DFT results

Compound; Case; Functional; Remark; Result
bilayer-stepped 4H-SiC(0001), otherwise H-saturated; "reaction SiHCl3(g) → SiHCl2* + Cl* (dissociative adsorption; SiHCl2 goes to the C atom and Cl to the Si atom) at an atom of a step's edge and a top atom bonded to it (bare C and bare Si), periodic surface cell, 2.62 nm²"; r²SCAN+rVV10; not checked against measurements; "E_ads of the unreacted molecule (negative = bound) -0.63 eV; product energy referenced to the separated reactants -2.61 eV"
Si(100)-(2×1), with one F on each dimer atom; "etch step (*Si)2SiF2 + H2O(g) → (*Si)SiF2(OH) + *SiH (H2O breaking the Si-Si back bond; once the site has reacted with 1 F2), 1.18 nm² cell"; RPBE//r²SCAN+rVV10; not checked against measurements; "adsorption energy ΔE_ads of the unreacted species (more negative = more strongly bound) 0.01 eV; relative energy of the product (separated reactants = 0) -0.45 eV; relative energy of the product at the best site found (separated reactants as zero) -0.44 eV"
amorphous InGaZnO4 with 6.9 OH per nm²; "reaction O-Si(OEt)3* + H2O → O-Si(OH)(OEt)2* + EtOH (co-reactant's ligand exchange; following O-H* + Si(OEt)4 → O-Si(OEt)3* + EtOH; the grafted Si is bonded to one O of the surface), 1.16 nm² cell"; rev-vdW-DF2//r²SCAN+rVV10; "not checked against measurements; one patch of a glass that a learned potential made"; "E_ads of the unreacted molecule (negative = bound) -0.83 eV; reaction energy with both reactants and products at infinite separation 0.19 eV; E_rxn at the most stable site found (separated products vs. separated reactants) 0.00 eV; E(adsorbed products) − E(separated reactants), before desorption -0.50 eV; energy required to desorb the gaseous product 0.70 eV"
hydroxylated monoclinic ZrO2(001) with 7.5 bridging OH/nm²; "reaction O-Hf(NEtMe)3* + H2O → O-Hf(NEtMe)2(OH)* + HNEtMe (co-reactant's ligand exchange; following O-H* + Hf(NEtMe)4 → O-Hf(NEtMe)3* + HNEtMe; the grafted Hf is bonded to two O and one OH of the surface), periodic surface cell, 1.07 nm²"; r²SCAN+rVV10; not checked against measurements; "E_ads of the unreacted molecule (negative = bound) -0.96 eV; reaction energy with both reactants and products at infinite separation -0.70 eV; E_rxn at the most stable site found (separated products vs. separated reactants) -1.23 eV; E(adsorbed products) − E(separated reactants), before desorption -1.32 eV; energy required to desorb the gaseous product 0.62 eV"
InAs(110) clean surface; reaction MoO2Cl2 → MoO2Cl* + Cl* (dissociative adsorption), periodic surface cell, 1.57 nm²; HSE06-D3(BJ)//r²SCAN+rVV10; not checked against measurements; "E_ads of the unreacted molecule (negative = bound) -1.61 eV; product energy referenced to the separated reactants -1.92 eV"
pristine β-Si3N4(0001); etch step CCl4(g) → CCl3 (near the surface, with no covalent bond to it) + Cl (on 1 Si), where the CCl3 is held as a cation (CCl4 breaking its C-Cl bond), supercell cross-section 1.50 nm²; r²SCAN+rVV10; "not checked against measurements; the surface is metastable, as it has a lower form"; "adsorption energy ΔE_ads of the unreacted species (more negative = more strongly bound) -0.92 eV; relative energy of the product (separated reactants = 0) -1.13 eV"
clean Ge(001)-2×1; reaction H2O(g) → OH* + H* (dissociative adsorption) at neighbouring atoms of two dimers in one row (bare Ge and bare Ge), 2.56 nm² cell; r²SCAN+rVV10; not checked against measurements; "E_ads of the unreacted molecule (negative = bound) -0.65 eV; product energy referenced to the separated reactants -1.07 eV"
(2×1)-reconstructed Si0.5Ge0.5(100) surface with each dimer atom capped by a single hydrogen atom; reaction Si-H* + HfCl4 → Si-HfCl3* + HCl (ligand exchange on a hydrogen-ended surface), periodic surface cell, 1.22 nm²; rev-vdW-DF2//r²SCAN+rVV10; "not checked against measurements; one random arrangement of the alloy"; "E_ads of the unreacted molecule (negative = bound) -0.42 eV; reaction energy with both reactants and products at infinite separation 1.33 eV; E(adsorbed products) − E(separated reactants), before desorption 0.97 eV; energy required to desorb the gaseous product 0.36 eV"
bare amorphous HfO2; ligand transfer O* + COF2 → O-COF* + F*, which hands F to a top Hf atom (originally bonded to 5 O), 1.19 nm² cell; ωB97M-V//r²SCAN+rVV10; "not checked against measurements; one patch of a glass that a learned potential made"; "adsorption energy E_ads prior to reaction, with negative values for exothermic adsorption -2.25 eV; energy of reaction, separated reactants to product -3.31 eV; product energy relative to the isolated reactants, at the most favourable site found -3.45 eV"
α-cristobalite SiO2(101) slab terminated by 4.9 single Si–OH groups per nm² of surface; "etch step (*O)SiF3 + CHF3(g) → *OCHF2 + SiF4(g) (CHF3 breaking the last Si-O back bond; once the site has reacted with 2 HF), supercell cross-section 1.63 nm²"; r²SCAN+rVV10; not checked against measurements; "adsorption energy ΔE_ads of the unreacted species (more negative = more strongly bound) -0.39 eV; E_rxn (non-interacting products minus non-interacting reactants) -0.03 eV; reaction energy E_rxn (separated reactants to separated products, best of the sites sampled) -0.09 eV; reaction energy ΔEr (free reactants to adsorbed products, desorption excluded) -0.55 eV; E_des of the gaseous product 0.52 eV"
bare wz-ZnO(10-10); ligand transfer O* + BF3 → O-BF2* + F*, which hands F to a top Zn atom (originally bonded to 3 O), 1.34 nm^2 surface supercell; RPBE//r²SCAN+rVV10; not checked against measurements; "adsorption energy E_ads prior to reaction, with negative values for exothermic adsorption -0.91 eV; energy of reaction, separated reactants to product -0.72 eV"
AlN(10-10), with one NH2 on each top Al and one H on each top N; reaction N-H* + WF6 → N-WF5* + HF (first ligand exchange), 0.93 nm² cell; HSE06-D3(BJ)//r²SCAN+rVV10; "not checked against measurements; other bonds change too"; "E_ads of the unreacted molecule (negative = bound) -1.45 eV; reaction energy with both reactants and products at infinite separation -1.38 eV; E(adsorbed products) − E(separated reactants), before desorption -1.79 eV; energy required to desorb the gaseous product 0.41 eV"